Compound	Symmetry	Functional	Result	experiment
InSb	#166	r2SCAN+rVV10	computed bandgap 0.0 eV	InSb (zincblende, F-43m): band gap 0.18 eV (298 K)
RbNbBr6	C2/c	DFT (PBE)	enthalpy of formation -1.1 eV atom⁻¹	-
SrYCuTe3	Cmcm	r2SCAN+rVV10	net spin moment 0.0 Bohr magnetons per atom	-
LiAg2TaTe4	P-42m	r2SCAN+rVV10	enthalpy of formation -0.4 eV atom⁻¹	-
Cd6RhCl3	#167	r2SCAN+rVV10	net spin moment 0.0 Bohr magnetons per atom	-
PbGeTeS	#7	DFT (PBE)	mean atomic volume 28 Å^3/atom	-
LiSO3F	#148	r2SCAN+rVV10	mass per unit volume 2.54 g/cm^3; energy of cohesion 4.29 eV atom⁻¹	-
Li5Mn3Sb4	#215	DFT (r2SCAN)	mean atomic volume 23 Å^3/atom	-